Calculated properties

Calculations on a Ga atom (neighbours O at 1.80, 1.87, 1.87 and 1.90 Å; nearest metal In at 3.03 Å; 4.41 Å from the defect) at an O vacancy (charge +1; the missing O was bonded to 2 Ga and 1 Zn; nearest metals Ga at 1.1 Å, Zn at 2.1 Å, Ga at 2.8 Å, Ga at 3.0 Å and Ga at 3.2 Å) in amorphous form of InGaZnO<sub>4</sub> with DFT-r2SCAN (remark: not checked against measurements; a learned potential made the glass; this method's Ga and In couplings were 30 to 70% too small in two measured radicals; the isotropic part lacks core polarization; this form is never the stable one in HSE06) yield a ⁶⁹Ga isotropic HFC constant of 58.4 MHz, a principal value of A(⁶⁹Ga) with the smallest magnitude of 55.8 MHz, a principal value of A(⁶⁹Ga) with the second-largest magnitude of 56.0 MHz and a ⁶⁹Ga hyperfine coupling A<sub>zz</sub> (largest-magnitude principal value) of 63.5 MHz.

With LAK on r2SCAN geometries, we obtain for a Ga atom (neighbours O at 1.83, 1.86 and 1.92 Å; nearest metal Zn at 2.84 Å; 1.91 Å from the defect) with the most spin in its sphere at an O vacancy holding one H (charge 0; as H on metal; the missing O was bonded to 2 Ga and 1 Zn; nearest metals Zn at 1.8 Å, Ga at 1.9 Å, Ga at 2.1 Å, Zn at 3.4 Å and Ga at 3.5 Å) in amorphous Ga-Zn oxide (Ga:Zn = 1:1) (remark: not checked against measurements; a learned potential made the glass; the isotropic part lacks core polarization; this form is never the stable one in HSE06) a ⁶⁹Ga isotropic HFC constant of 2768 MHz, a principal value of A(⁶⁹Ga) with the smallest magnitude of 2684 MHz, a principal value of A(⁶⁹Ga) with the second-largest magnitude of 2685 MHz and a ⁶⁹Ga hyperfine coupling A<sub>zz</sub> (largest-magnitude principal value) of 2937 MHz.

With DFT-r2SCAN, we obtain for a Ga atom (neighbours O at 1.80, 1.82 and 1.83 Å; H at 1.74 Å; nearest metal Ga at 3.05 Å; 1.74 Å from the defect) at an O vacancy holding one H (charge 0; as H on metal; the missing O was bonded to 3 Ga; nearest metals Ga at 1.9 Å, Ga at 1.9 Å, Ga at 2.0 Å, Ga at 3.3 Å and Ga at 3.3 Å) in amorphous 1:3:2 indium-gallium-zinc oxide (remark: not checked against measurements; a learned potential made the glass; it may ionize in a larger cell; this method's Ga and In couplings were 30 to 70% too small in two measured radicals; the isotropic part lacks core polarization; this form is never the stable one in HSE06) a ⁶⁹Ga isotropic HFC constant of 193 MHz, a principal value of A(⁶⁹Ga) with the smallest magnitude of 181 MHz, a principal value of A(⁶⁹Ga) with the second-largest magnitude of 183 MHz and a ⁶⁹Ga hyperfine coupling A<sub>zz</sub> (largest-magnitude principal value) of 215 MHz.

With LAK on r2SCAN geometries, we obtain for a Ga atom (neighbours O at 1.90, 1.94, 1.96, 1.99 and 2.09 Å; nearest metal In at 2.87 Å; 3.3 Å from the defect) at interstitial H (charge 0; as H on metal; nearest metals Zn at 1.7 Å, Ga at 2.5 Å, Ga at 2.8 Å, Ga at 2.9 Å and In at 2.9 Å) in amorphous 1:2:1 indium-gallium-zinc oxide (remark: a learned potential made the glass; the isotropic part lacks core polarization; this form is never the stable one in HSE06) a ⁶⁹Ga isotropic HFC constant of -26.5 MHz, a principal value of A(⁶⁹Ga) with the smallest magnitude of -25.1 MHz, a principal value of A(⁶⁹Ga) with the second-largest magnitude of -27.1 MHz and a ⁶⁹Ga hyperfine coupling A<sub>zz</sub> (largest-magnitude principal value) of -27.4 MHz.

With HSE06 on r2SCAN geometries, we obtain for a Ga atom (neighbours O at 1.85, 1.85, 1.87 and 1.88 Å; nearest metal Ga at 3.09 Å; 4.12 Å from the defect) at an O vacancy (charge +1; the missing O was bonded to 3 Ga; nearest metals Ga at 1.8 Å, Ga at 2.1 Å, Ga at 3.0 Å, Ga at 3.2 Å and Ga at 3.3 Å) in amorphous form of Ga<sub>2</sub>O<sub>3</sub> (remark: not checked against measurements; a learned potential made the glass; this method's Ga and In couplings were 30 to 70% too small in two measured radicals; the isotropic part lacks core polarization; this form is never the stable one in HSE06) a ⁶⁹Ga isotropic HFC constant of 33.7 MHz, a principal value of A(⁶⁹Ga) with the smallest magnitude of 32.1 MHz, a principal value of A(⁶⁹Ga) with the second-largest magnitude of 32.6 MHz and a ⁶⁹Ga hyperfine coupling A<sub>zz</sub> (largest-magnitude principal value) of 36.3 MHz.

Calculations on a Ga atom (neighbours O at 1.88, 1.92, 1.92, 1.99 and 2.00 Å; nearest metal Ga at 2.72 Å; 3.74 Å from the defect) at an O vacancy (charge +1; the missing O was bonded to 2 Ga and 1 Zn; nearest metals Ga at 1.9 Å, Ga at 2.0 Å, Zn at 2.5 Å, Ga at 3.0 Å and Ga at 3.2 Å) in a-Ga-Zn-O (cation ratio Ga:Zn = 5:1) with HSE06 on r2SCAN geometries (remark: not checked against measurements; a learned potential made the glass; this method's Ga and In couplings were 30 to 70% too small in two measured radicals; the isotropic part lacks core polarization; this form is never the stable one in HSE06) yield a ⁶⁹Ga isotropic HFC constant of 30.0 MHz, a principal value of A(⁶⁹Ga) with the smallest magnitude of 28.8 MHz, a principal value of A(⁶⁹Ga) with the second-largest magnitude of 29.1 MHz and a ⁶⁹Ga hyperfine coupling A<sub>zz</sub> (largest-magnitude principal value) of 32.0 MHz.